Compound; Symmetry; System; Method; Result
calcite-type iron(III) borate; -; Co-on-Fe substitution (Co_Fe), 1 in every 8 substituted; PBEsol+DMFT; "largest long-lived d-shell local moment in the paramagnetic state 4.675 μB; largest equal-time local magnetic moment of any d shell 4.708 μB"
Ni2Ge (dinickel germanide); P63/mmc, #194; Cr-on-Ge substitution (Cr_Ge), Cr doping level: 16.7%; HSEsol; "spin polarization P close to the Fermi level 0.89 %; highest spin magnetic moment among all atomic sites 3.291 μB"